Calculated properties

* tetragonal germania, W replacing Ge (WGe), charge +1, spin 1/2, about D2h symmetry, nucleus: Ge with 6 O at 1.87 to 1.94 Å, 3.47 Å from the atom with the most spin, mean of 4 alike: DD-PBE0 on HSE06 geometries quadrupole coupling eQVzz/h of ⁷³Ge 18.6 MHz, net spin on the atom (in its Voronoi cell) 0.005 electrons